We ran CCSD(T)//ωB97X-D3(BJ) on the gas-phase dissociative ionization e⁻ + SiHI2 → SiHI + I⁺ + 2 e⁻ (remark: not checked against measurements) and found that its reaction threshold energy from thermochemistry at 0 K is 12.06 eV. When the gas-phase dissociative electron attachment e⁻ + ZnCl2(PMe3) → ZnCl(PMe3) + Cl⁻ is calculated with PBE0-D3(BJ)//ωB97X-D3(BJ) (remark: not checked against measurements), the reaction threshold energy from thermochemistry at 0 K is 1.11 eV. When the gas-phase dissociative ionization e⁻ + GaMe2(PH3) → GaMe(PH3) + CH3⁺ + 2 e⁻ is calculated with r²SCAN-D4//ωB97X-D3(BJ) (remark: not checked against measurements), the reaction threshold energy from thermochemistry at 0 K is 11.83 eV. When the gas-phase ion-pair formation e⁻ + SiMe2(OSiH3) → SiMe(OSiH3)⁺ + CH3⁻ + e⁻ is calculated with B2GP-PLYP-D3(BJ)//ωB97X-D3(BJ) (remark: not checked against measurements), the reaction threshold energy from thermochemistry at 0 K is 10.14 eV. When the gas-phase dissociative ionization e⁻ + c-C4F8 → c-C4F7 + F⁺ + 2 e⁻ (parent molecule: octafluorocyclobutane) is calculated with B2GP-PLYP-D3(BJ)//ωB97X-D3(BJ) (remark: this method's mean absolute error is over its lab check's limit), the reaction threshold energy from thermochemistry at 0 K is 22.14 eV. We ran PBE0-D3(BJ)//ωB97X-D3(BJ) on the gas-phase dissociative electron attachment e⁻ + WCpH → WCp + H⁻ (remark: not checked against measurements; a ground state's spin is unsure; a structure keeps a stray imaginary mode) and found that its reaction threshold energy from thermochemistry at 0 K is 2.85 eV. We ran ωB97M-V//ωB97X-D3(BJ) on e + SiF3Br → F + SiF2Br+ + 2e (dissociative ionization, gas phase) (remark: not checked against measurements) and found that its reaction threshold energy from thermochemistry at 0 K is 15.13 eV. We ran PBE0-D3(BJ)//ωB97X-D3(BJ) on the gas-phase dissociative electron attachment e⁻ + InCl(NMe2)2 → InCl(NMe2)⁻ + NMe2 (remark: not checked against measurements) and found that its reaction threshold energy from thermochemistry at 0 K is -0.41 eV. We ran PBE0-D3(BJ)//ωB97X-D3(BJ) on the gas-phase dissociative electron attachment e⁻ + Si(NsBu2) → Si + NsBu2⁻ (remark: not checked against measurements) and found that its reaction threshold energy from thermochemistry at 0 K is 3.04 eV. When the gas-phase dissociative ionization e⁻ + AlH3(NMe3) → AlH2(NMe3)⁺ + H + 2 e⁻ is calculated with ωB97M-V//ωB97X-D3(BJ) (remark: not checked against measurements), the reaction threshold energy from thermochemistry at 0 K is 8.94 eV. When the gas-phase dissociative ionization e⁻ + ZrCl3(OMe) → ZrCl2(OMe)⁺ + Cl + 2 e⁻ is calculated with ωB97M-V//ωB97X-D3(BJ) (remark: not checked against measurements), the reaction threshold energy from thermochemistry at 0 K is 12.14 eV. We ran CCSD(T)//ωB97X-D3(BJ) on the gas-phase EI fragmentation pathway Ni(C2H4)(CO) + e⁻ → [Ni(C2H4)]⁺ + CO + 2e⁻ (remark: not checked against measurements; some of this molecule's thresholds have a large triples correction) and found that its reaction threshold energy from thermochemistry at 0 K is 9.04 eV.